Relaxed structures from a DFT study of the reaction GeH3(g) + H* → GeH4(g) (abstraction by a radical) at a surface Si atom on H-covered Si(111)

They can include metastable forms and reference structures, such as a clean host or a free molecule. Learned potentials proposed many of the starting structures, and made any amorphous part.

A slab (GeH21Si72, net moment 1 μB), relaxed in r2SCAN+rVV10 with the first 27 atoms held:
94
Lattice="11.5311 0 0 -5.7655 9.9862 0 0 0 27.5" pbc="T T F"
H 0 0 6
H 3.844 0 6
H 7.687 0 6
H -1.922 3.329 6
H 1.922 3.329 6
H 5.765 3.329 6
H -3.844 6.657 6
H 0 6.657 6
H 3.844 6.657 6
Si 0 0 7.49
Si 3.844 0 7.49
Si 7.687 0 7.49
Si -1.922 3.329 7.49
Si 1.922 3.329 7.49
Si 5.765 3.329 7.49
Si -3.844 6.657 7.49
Si 0 6.657 7.49
Si 3.844 6.657 7.49
Si 0 2.219 8.275
Si 3.844 2.219 8.275
Si 7.687 2.219 8.275
Si -1.922 5.548 8.275
Si 1.922 5.548 8.275
Si 5.766 5.548 8.275
Si -3.844 8.877 8.275
Si 0 8.877 8.275
Si 3.844 8.877 8.275
Si 0 2.22 10.625
Si 3.844 2.22 10.625
Si 7.687 2.219 10.624
Si -1.921 5.547 10.625
Si 1.922 5.548 10.626
Si 5.764 5.546 10.625
Si -3.844 8.877 10.62
Si 0.001 8.876 10.625
Si 3.843 8.876 10.624
Si 1.922 1.109 11.406
Si 5.766 1.109 11.41
Si 9.609 1.109 11.41
Si 0.001 4.438 11.415
Si 3.843 4.438 11.415
Si 7.688 4.438 11.41
Si -1.923 7.767 11.405
Si 1.922 7.766 11.414
Si 5.767 7.766 11.405
Si 1.922 1.106 13.758
Si 5.766 1.108 13.763
Si 9.609 1.108 13.762
Si 0.002 4.437 13.77
Si 3.842 4.437 13.771
Si 7.688 4.437 13.762
Si -1.924 7.767 13.756
Si 1.922 7.765 13.769
Si 5.769 7.766 13.755
Si -1.922 3.327 14.549
Si 5.767 3.327 14.55
Si -3.843 6.657 14.547
Si -0.004 6.659 14.548
Si 3.85 6.659 14.548
Si -5.764 9.983 14.543
Si -1.922 9.984 14.545
Si 1.922 3.321 14.556
Si 1.923 9.985 14.55
Si 1.922 3.322 16.916
Si 5.767 3.327 16.901
Si 9.609 3.327 16.9
Si -3.843 6.655 16.9
Si -0.006 6.66 16.906
Si 3.852 6.66 16.906
Si -5.764 9.983 16.893
Si -1.922 9.984 16.896
Si 1.923 9.985 16.903
Si 1.923 5.552 17.586
Si -0.005 2.211 17.664
Si 3.85 2.214 17.667
Si 7.689 2.217 17.664
Si -1.923 5.544 17.667
Si 5.77 5.544 17.668
Si -3.843 8.875 17.66
Si 0 8.879 17.666
Si 3.847 8.879 17.666
H -0.023 2.191 19.159
H 3.865 2.199 19.163
H 7.69 2.219 19.16
H -1.926 5.542 19.163
H 5.774 5.542 19.163
H -3.844 8.878 19.156
H -0.004 8.883 19.162
H 3.853 8.884 19.161
H 1.836 3.836 20.106
Ge 1.899 4.191 21.584
H 0.69 5.04 21.945
H 3.174 4.975 21.854
H 1.895 2.914 22.412

A slab (H17Si72, net moment 1 μB), relaxed in r2SCAN+rVV10 with the first 27 atoms held:
89
Lattice="11.5311 0 0 -5.7655 9.9862 0 0 0 27.5" pbc="T T F"
H 0 0 6
H 3.844 0 6
H 7.687 0 6
H -1.922 3.329 6
H 1.922 3.329 6
H 5.765 3.329 6
H -3.844 6.657 6
H 0 6.657 6
H 3.844 6.657 6
Si 0 0 7.49
Si 3.844 0 7.49
Si 7.687 0 7.49
Si -1.922 3.329 7.49
Si 1.922 3.329 7.49
Si 5.765 3.329 7.49
Si -3.844 6.657 7.49
Si 0 6.657 7.49
Si 3.844 6.657 7.49
Si 0 2.219 8.275
Si 3.844 2.219 8.275
Si 7.687 2.219 8.275
Si -1.922 5.548 8.275
Si 1.922 5.548 8.275
Si 5.766 5.548 8.275
Si -3.844 8.877 8.275
Si 0 8.877 8.275
Si 3.844 8.877 8.275
Si 0 2.219 10.624
Si 3.844 2.22 10.625
Si 7.688 2.219 10.624
Si -1.921 5.547 10.624
Si 1.922 5.548 10.625
Si 5.766 5.547 10.625
Si -3.843 8.876 10.621
Si 0.001 8.876 10.624
Si 3.843 8.876 10.624
Si 1.923 1.108 11.406
Si 5.767 1.109 11.41
Si 9.61 1.109 11.41
Si 0.001 4.438 11.413
Si 3.844 4.438 11.413
Si 7.688 4.438 11.41
Si -1.922 7.767 11.406
Si 1.923 7.766 11.413
Si 5.767 7.767 11.406
Si 1.923 1.106 13.758
Si 5.767 1.109 13.763
Si 9.61 1.109 13.763
Si 0.002 4.438 13.768
Si 3.844 4.438 13.768
Si 7.689 4.437 13.763
Si -1.923 7.768 13.758
Si 1.923 7.766 13.768
Si 5.77 7.768 13.758
Si 1.924 3.323 14.548
Si -3.842 6.657 14.546
Si -0.002 6.659 14.548
Si 3.849 6.659 14.548
Si -5.763 9.985 14.546
Si -1.92 9.985 14.546
Si 7.689 -0.001 14.55
Si -1.92 3.327 14.55
Si 5.768 3.327 14.55
Si 7.69 -0.001 16.902
Si -1.92 3.327 16.902
Si 1.924 3.319 16.908
Si 5.768 3.327 16.902
Si -3.842 6.657 16.897
Si -0.005 6.661 16.908
Si 3.853 6.66 16.908
Si -5.763 9.985 16.898
Si -1.92 9.985 16.897
Si 1.924 5.547 17.582
Si -0.001 2.215 17.666
Si 3.85 2.215 17.666
Si 7.69 2.218 17.665
Si -1.924 5.545 17.666
Si 5.773 5.545 17.666
Si -3.841 8.875 17.661
Si 0.002 8.88 17.666
Si 3.847 8.88 17.666
H -0.002 2.209 19.162
H 3.852 2.209 19.161
H 7.69 2.218 19.161
H -1.929 5.546 19.161
H 5.778 5.546 19.161
H -3.841 8.875 19.157
H -0.002 8.884 19.162
H 3.851 8.884 19.162
